Calculated properties

Crystal, Space group, Case, experiment, Functional, Remark, Result
SmNi3Ge3, I4/mmm, "neutral Ge vacancy (4-fold site), 28-atom cell, from the pure elements", -, MACE-MPA-0 (machine-learned potential), -, ΔE_f 1.79 eV
Au1 Ru1 Ti2(1 1 0) slab, P4/mmm, slab thickness = 6.4 Å, -, HSE, -, calculated electronic band gap 0.00 eV
Y3Pd2In3, P31m, "neutral Y-on-In antisite, 24-atom cell, from the pure elements", -, OFR2, doubtful: it includes the strain energy of another functional's geometry, ΔE_f 0.72 eV
Ag4 Ge1 Sb3 Te8, R-3m, -, -, HSE, -, D(E) averaged from about 0.4 eV below to about 0.4 eV above E_F 0.222 states/eV per atom
Fe8Si7Ge, R3, -, -, MACE-MPA-0 (machine-learned potential), -, polycrystalline transverse sound velocity 4.255 km s⁻¹; Debye temperature (elastic) 630.7 K
Ca5 La1 N4(1 0 0) slab, C2/m, slab thickness = 22.7 Å, -, r²SCAN, -, D(E) averaged from about 0.2 eV below to about 0.2 eV above E_F 0.292 states/eV per atom
Cu3 Pt1(1 0 0) slab, I4/mmm, slab thickness = 7.4 Å, -, GAM, doubtful: it includes the strain energy of another functional's geometry, E_surf 1.52 J m⁻²
L10 NiMn, P4/mmm, -, -, PBEsol+DMFT, -, largest long-lived d-shell local moment in the paramagnetic state 3.531 μB; maximum instantaneous local moment of a d shell 3.683 μB
Al4 As1 Ga2 Sb5, C2, "Te_Sb (site 2 of 5), substitution level 1/15", -, DFT-LDA, doubtful: it includes the strain energy of another functional's geometry, energy of substitution 0.12 eV
Bi1 Cl6 Cu1 Tl1(1 0 0) slab, C2, slab thickness = 13.8 Å, -, DFT-LDA, -, maximum atom-resolved spin moment 0.456 μB
rock-salt CdS, Fm-3m, "Ge substituting for Cd, 1 in 27", -, rev-vdW-DF2, doubtful: it includes the strain energy of another functional's geometry, energy of substitution 0.05 eV
As2 La1 Mg1 Ni2, C2/m, -, -, r²SCAN, -, a-axis lattice constant 7.149 Å; length of lattice vector b 4.127 Å; c-axis lattice parameter 7.044 Å
Cr3 Nb3 Ta1, P6mm, -, -, PET-OMat-S (machine-learned potential), -, bulk modulus 211 GPa
CoAgAl2, I-4m2, -, -, r²SCAN, -, D(E) averaged from about 0.4 eV below to about 0.4 eV above E_F 0.451 states/eV per atom
Cu4 Hf3 Si2, P-62m, "Hf_Cu^{0} (12-fold site), 27-atom supercell, referenced to the pure elements", -, GGA-PBEsol, -, ΔE_f 1.42 eV
W2S3Te, -, sheet, -, r2SCAN+rVV10, doubtful, CBM depth below vacuum 4.33 eV
Ga1 P1(0001) slab, R-3m, slab thickness = 19.1 Å, "Ga1 P1 (F-43m): surface energy 1.5 J/m² (single crystal, (110) face, indentation bend fracture)", GGA-PBEsol, -, E_surf 1.62 J m⁻²
Mn4FePtNi4, P4/m, "(110) surface, 18.8 Å film", -, HSE, doubtful: it includes the strain energy of another functional's geometry, E_surf 1.78 J m⁻²
Ni3 Si4 Ti2(1 1 0) slab, Cmce, slab thickness = 4.7 Å, -, BEEF-vdW, doubtful: it includes the strain energy of another functional's geometry, E_surf 1.90 J m⁻²
Cd1 F6 K2 Na1, I4/m, -, -, HSE, -, calculated electronic band gap 0.00 eV
Ge7S2Se3Te2, Cm, "neutral F interstitial, 42-atom cell, from the pure elements", -, r²SCAN, "doubtful: the cells may differ in a second way, such as a distortion that only some of them made, so their differences needn't come from the stated change", ΔE_f -2.40 eV
S2 Se1 Te1 Zn4, I-4, "Sb_Se, substitution level 1/5", -, GGA-PBEsol, -, energy of substitution 2.39 eV
Sr2LaRh, R3m, -, -, GGA-PBEsol, -, bulk modulus 21 GPa
Ag1 O2 Rb1, Cmcm, -, -, GGA-PBEsol, -, formation energy from the elements -0.75 eV atom⁻¹
Co3 Mo1(1 0 0) slab, Pmmn, slab thickness = 4.0 Å, -, r²SCAN, doubtful, E_surf 2.56 J m⁻²
Ca2 O4 Sn1, Imma, "Bi_Sn, substitution level 1/4", -, r²SCAN, "doubtful: the moment doesn't fit the electron count, so bands are partly filled on this k-mesh", total spin moment per cell 0.889 μB; maximum atom-resolved spin moment 0.151 μB
Bi3 Ca5 O12, P-62m, "Vac_Ca^{0} (7-fold site), 40-atom supercell", -, GGA-PBEsol, -, D(E) averaged from about 0.4 eV below to about 0.4 eV above E_F 0.022 states/eV per atom
Al5 As2 Sb3(0 1 0) slab, Cm, slab thickness = 8.4 Å, -, r²SCAN, -, ionization potential (IP) 5.27 eV
Mo1 N6 Sc5(0 1 0) slab, C2/m, slab thickness = 14.0 Å, -, rev-vdW-DF2, doubtful: it includes the strain energy of another functional's geometry, E_surf 2.77 J m⁻²
Bi2 S3 Sb2 Te3, -, "Vac_S^{0} (next to 1 Bi and 2 Sb) in a sheet, 20-atom supercell, referenced to the pure elements", -, HSE, doubtful: it includes the strain energy of another functional's geometry, ΔE_f 1.16 eV
AcHgO6I, P312, "neutral F interstitial, 27-atom cell", -, r²SCAN, doubtful, total spin moment per cell 1 μB
Hf1 Sb2(1 0 1) slab, I4/mcm, slab thickness = 4.5 Å, -, r²SCAN, -, E_surf 0.92 J m⁻²